Q: What does PBEsol+D3 give for BiPSe2I2 [Pm]?
A: The mean atomic volume is 30.1 A^3/atom.